crystal  space group  theory  atomic volume [Å3/atom]
Mg2CdSn3O6  Cm  MACE-MPA-0 (machine-learned potential)  18.0